## Sn$_{2}$Be$_{2}$As$_{3}$P (C2), Cr-for-Sn substitution
r2SCAN with HSE06 band edges results
no. of unpaired e⁻ (charge 0): 2
no. of unpaired e⁻ (charge -1): 3
no. of unpaired e⁻ (charge -2): 4

## Bi$_{2}$TeS$_{2}$ (R3m), Fe-for-Bi substitution, site 3a at 0 0 0
r2SCAN+rVV10 with HSE06 band edges results
no. of unpaired e⁻ (charge +3): 4
no. of unpaired e⁻ (charge +2): 3
no. of unpaired e⁻ (charge 0): 5
no. of unpaired e⁻ (charge -1): 4

## GaGeO$_{3}$ (P-31m), Cl-for-O substitution
r2SCAN with HSE06 band edges results
no. of unpaired e⁻ (charge +1): 0.00
no. of unpaired e⁻ (charge 0): 1
no. of unpaired e⁻ (charge -1): 0.00

## SnSr$_{2}$S$_{4}$ (Ama2), Mn-for-Sn substitution
r2SCAN+rVV10 with HSE06 band edges results
remark: further charges may be stable
no. of unpaired e⁻ (charge +1): 2
no. of unpaired e⁻ (charge 0): 3
no. of unpaired e⁻ (charge -1): 4
no. of unpaired e⁻ (charge -2): 5

## NaCa2Si3O8(OH) (P-1), Al on Si's site, site 2i at 0.15 0.55 0.78
r2SCAN with HSE06 band edges results
no. of unpaired e⁻ (charge 0): 1
no. of unpaired e⁻ (charge -1): 0.00

## PtSi3As2 (P1), As vacancy, site 1a at 0.94 0.56 0.59
r2SCAN with HSE06 band edges results
remark: further charges may be stable
no. of unpaired e⁻ (charge 0): 1
no. of unpaired e⁻ (charge -1): 0.00

## chalcopyrite BeGeP$_{2}$, vacant P site
r2SCAN with HSE06 band edges results
no. of unpaired e⁻ (charge +1): 0.00
no. of unpaired e⁻ (charge 0): 1
no. of unpaired e⁻ (charge -1): 0.00

## KY3F10 (Fm-3m), Zr on Y's site
r2SCAN with HSE06 band edges results
remark: further charges may be stable
no. of unpaired e⁻ (charge +1): 0.00
no. of unpaired e⁻ (charge 0): 1
no. of unpaired e⁻ (charge -1): 0.00
no. of unpaired e⁻ (charge -3): 0.00